Simulation summary

Crystal & Symmetry & Method & Density of states within about 0.2 eV of the Fermi energy [states/eV per atom] & Average Fermi velocity [10⁵ m/s] \\
\hline
D022 TaAl3 & I4/mmm & PBEsol+SOC & 0.165 & 3.092 \\